Calculated properties

crystal, system, theory, remark, result
clean amorphous Al2O3 surface, "one impact of a neutral 25 eV Ar atom, incident along the normal, aimed at a point 0.1 Å from the highest Al atom, on a line that passes 0.10 Å from Al 0.5 Å below the top and 1.69 Å from O at the top, slab at 0 K, depths below the host's highest atom, negative above it", r2SCAN molecular dynamics, "one trajectory, not a mean; a learned potential made the glass", kinetic energy of the projectile (at 56 fs) 1.28 eV; kinetic energy of the projectile (at 81.4 fs) 1.37 eV; kinetic energy of the projectile (at 106.4 fs) 1.37 eV; kinetic energy of the projectile (at 131.2 fs) 1.36 eV
TiN(100) surface without adsorbates, "one impact of a neutral 50 eV Ar atom, incident along the normal, on a line that passes 0.63 Å from N at the top and 1.49 Å from Ti 0.2 Å below the top, slab at 0 K, depths below the host's highest atom, negative above it", r2SCAN molecular dynamics, "one trajectory, not a mean", kinetic energy of the projectile (at 0.8 fs) 50.03 eV; kinetic energy of the projectile (at 5 fs) 49.98 eV; kinetic energy of the projectile (at 9.2 fs) 49.54 eV; kinetic energy of the projectile (at 13.4 fs) 46.63 eV; kinetic energy of the projectile (at 17.9 fs) 36.50 eV; kinetic energy of the projectile (at 23.3 fs) 20.85 eV
Si(100)-(2×1)-Cl (one per dimer atom) with 3.4 F per nm² in place of Cl, "one impact of a neutral 25 eV Ar atom, incident along the normal, on a line that passes 1.55 Å from F 1.5 Å above the top and 1.89 Å from Si at the top, slab at 0 K, depths below the host's highest atom, negative above it", r2SCAN molecular dynamics, "one trajectory, not a mean", kinetic energy of the projectile (at 1.2 fs) 25.02 eV; kinetic energy of the projectile (at 7.1 fs) 24.95 eV; kinetic energy of the projectile (at 13 fs) 24.39 eV; kinetic energy of the projectile (at 19 fs) 22.28 eV; kinetic energy of the projectile (at 25.2 fs) 19.61 eV; kinetic energy of the projectile (at 31.8 fs) 18.98 eV
clean Cu(111) surface, "one impact of a neutral 50 eV Ar atom, incident at 75° from the normal, on a line that passes 1.76 Å from Cu at the top and 1.16 Å from Cu at the top, slab at 0 K, depths below the host's highest atom, negative above it", r2SCAN molecular dynamics, "one trajectory, not a mean", kinetic energy of the projectile (at 0.8 fs) 50.03 eV; kinetic energy of the projectile (at 5 fs) 50.00 eV; kinetic energy of the projectile (at 9.2 fs) 49.97 eV; kinetic energy of the projectile (at 13.4 fs) 49.93 eV; kinetic energy of the projectile (at 17.6 fs) 49.88 eV; kinetic energy of the projectile (at 21.8 fs) 49.81 eV
"bare α-quartz SiO2(0001), closed by siloxane bridges", "one impact of a neutral 25 eV Kr atom, incident along the normal, aimed at a point 0.1 Å from the highest Si atom, on a line that passes 1.57 Å from O at the top and 1.51 Å from O 0.1 Å below the top, slab at 0 K, depths below the host's highest atom, negative above it", r2SCAN molecular dynamics, "one trajectory, not a mean", kinetic energy of the projectile (at 1.3 fs) 25.03 eV; kinetic energy of the projectile (at 9.8 fs) 24.84 eV; kinetic energy of the projectile (at 18.4 fs) 23.36 eV; kinetic energy of the projectile (at 29.1 fs) 14.90 eV; kinetic energy of the projectile (at 35 fs) 6.65 eV; kinetic energy of the projectile (at 64.9 fs) 0.35 eV
"Mo(110) with 0.5 ML O in threefold hollows, (2×1)", "one impact of a neutral 15 eV Ar atom, incident along the normal, on a line that passes 0.97 Å from Mo 0.1 Å below the top and 1.70 Å from Mo at the top, slab at 0 K, depths below the host's highest atom, negative above it", r2SCAN molecular dynamics, "one trajectory, not a mean", kinetic energy of the projectile (at 1.3 fs) 15.03 eV; kinetic energy of the projectile (at 8.9 fs) 15.00 eV; kinetic energy of the projectile (at 16.6 fs) 14.74 eV; kinetic energy of the projectile (at 24.4 fs) 13.54 eV; kinetic energy of the projectile (at 33 fs) 7.29 eV; kinetic energy of the projectile (at 37.4 fs) 3.23 eV
bare W(110) plus 14.2 O/nm², "one impact of a neutral 15 eV Ar atom, incident along the normal, aimed at a point 0.1 Å from the highest atom, which is O, on a line that passes 0.11 Å from O 1.2 Å above the top and 1.60 Å from W at the top, slab at 0 K, depths below the host's highest atom, negative above it", r2SCAN molecular dynamics, "one trajectory, not a mean", kinetic energy of the projectile (at 91.1 fs) 3.71 eV; kinetic energy of the projectile (at 105.8 fs) 4.08 eV; kinetic energy of the projectile (at 120.4 fs) 4.08 eV
"hydroxylated monoclinic HfO2(-111), 2.3 terminal and 2.3 bridging OH groups per square nanometre, after 4.6 OH-to-chlorine exchanges per square nanometre", "one impact of a neutral 25 eV Ar atom, incident along the normal, aimed at a point 0.1 Å from the highest Hf atom, on a line that passes 1.97 Å from Cl 1.2 Å above the top and 0.10 Å from Hf 0.3 Å below the top, slab at 0 K, depths below the host's highest atom, negative above it", r2SCAN molecular dynamics, "the total energy wasn't well conserved; one trajectory, not a mean", kinetic energy of the projectile (at 36.3 fs) 2.43 eV; kinetic energy of the projectile (at 47.8 fs) 10.20 eV; kinetic energy of the projectile (at 57 fs) 10.63 eV; kinetic energy of the projectile (at 66 fs) 10.71 eV; kinetic energy of the projectile (at 75.1 fs) 10.70 eV